Calculations on NbOF3 (space group #71) with r2SCAN+rVV10 yield an in-plane conduction-band effective mass of 0.37 m₀, an electron effective mass for density of states calculations of 1.9 m₀, a conduction band effective density of states Nc at 300 K of 6.6e+19 cm⁻³, an energy separation between the two lowest conduction bands of 1.17 eV, an effective mass of a hole (m*h) of 10 m₀ and a mh* (∥ layers) of 10 m₀.
Calculations on Mg2PdZnGa (space group P21/m) with r2SCAN meta-GGA yield a DOS(EF) of 0.25 per eV per atom.
Calculations on CrFe2Rh (space group #25) with r2SCAN meta-GGA yield an unscreened free-electron (Drude) plasma energy of 4.12 eV, a minimum unscreened plasma energy over polarizations of 3.36 eV, a ħω of the lowest plasmon of 12.00 eV, a plasmonic figure of merit −ε′/ε″ at 633 nm of 0.02, a solar absorptance of an opaque sample of 36 % and a visible light transmittance of a 10 nm film of 15 %.
With r2SCAN meta-GGA, we obtain for YMgB5O10 (space group P21/c) a dNN(B–O) of 1.34 Å, a dNN(Mg–O) of 2.05 Å and a dNN(Y–O) of 2.26 Å.